{"compound": "Ru (0001), bare", "system": "reaction MoCl5 → MoCl4* + Cl* at a full inhibitor layer of bis(dimethylamino)dimethylsilane (bound by SiMe2(NMe2)2 → SiC6H17N2* + ½ H2; 1.9 per nm²), less one molecule per cell,, 1.57 nm² cell", "method": "r²SCAN+rVV10", "partial charge of the reacting Ru atom at the transition state from Bader analysis [e]": 0.11, "partial charge of the reacting Mo atom at the transition state from Bader analysis [e]": 1.40, "partial charge of the reacting Cl atom at the transition state from Bader analysis [e]": -0.56}
{"compound": "amorphous SiO2 with 4.1 OH per nm², carrying the product of O-H* + Ru(dmpd)2 → O-Ru(dmpd)* + Hdmpd", "system": "reaction Ru(dmpd)* + H2 → RuH* + Hdmpd, 1.45 nm² cell", "method": "r²SCAN+rVV10", "remark": "one patch of a glass that a learned potential made; the precursor's own reaction is doubtful; the slab has a lower form", "partial charge of the reacting Ru atom at the transition state from Bader analysis [e]": 0.86}
{"compound": "TiN(111), with a full layer of O in the places of the next N, and H on one O in three, carrying the product of O-H* + RuO4 → O* and (RuO4·H)*", "system": "reaction RuO3(OH)* + H2 → RuHO2(OH)2*, 0.93 nm² cell", "method": "r²SCAN+rVV10", "remark": "the reference surface relaxed to a lower form", "partial charge of the reacting Ru atom at the transition state from Bader analysis [e]": 1.41, "partial charge of the reacting O atom at the transition state from Bader analysis [e]": -1.04}
{"compound": "bare Cu(111)", "system": "reaction RuO4 → RuO3* + O* (dissociative adsorption), 0.88 nm² cell", "method": "r²SCAN+rVV10", "remark": "a structure isn't fully relaxed; the saddle covers only a later part of the step", "QTAIM (Bader) charge of the reacting Ru atom at the transition state [e]": 1.51, "QTAIM (Bader) charge of the reacting O atom at the transition state [e]": -1.02}
{"compound": "amorphous HfO2 (6.7 OH/nm²) after the reaction Ru(dmbd)(CO)3 → Ru(dmbd)(CO)2* + CO", "system": "reaction Ru(dmbd)(CO)2* + H2 → Ru(dmbd)(CO)(H2)* + CO, 1.19 nm² cell", "method": "r²SCAN+rVV10", "remark": "one patch of a glass that a learned potential made; the precursor's own reaction is doubtful; the saddle covers only part of the step", "partial charge of the reacting Ru atom at the transition state from Bader analysis [e]": 0.68, "partial charge of the reacting C atom at the transition state from Bader analysis [e]": 1.18}
{"compound": "model Ru native oxide: disordered RuO2 overlayer on Ru(0001), 3.8 OH per nm²", "system": "reaction Hf(NMe2)4 → C8H23HfN4* + H* (by C-H scission; Hf(NMe2)4 = tetrakis(dimethylamido)hafnium), 1.57 nm² cell", "method": "r²SCAN+rVV10", "remark": "one patch of a glass that a learned potential made", "partial charge of the reacting Ru atom at the transition state from Bader analysis [e]": 1.20, "partial charge of the reacting C atom at the transition state from Bader analysis [e]": 0.55, "partial charge of the reacting H atom at the transition state from Bader analysis [e]": -0.07}
{"compound": "W (110), bare", "system": "reaction Ru(tmm)(CO)3 → Ru(tmm)(CO)2* + CO* (Ru(tmm)(CO)3 = tricarbonyl(trimethylenemethane)ruthenium) at a full inhibitor layer of butanal (bound by butanal → C4H7O* + ½ H2; 4.0 per nm²), less one molecule per cell,, 1.48 nm² cell", "method": "r²SCAN+rVV10", "remark": "the inhibitors move aside, over an unknown barrier", "partial charge of the reacting Ru atom at the transition state from Bader analysis [e]": 0.43, "partial charge of the reacting C atom at the transition state from Bader analysis [e]": 0.68}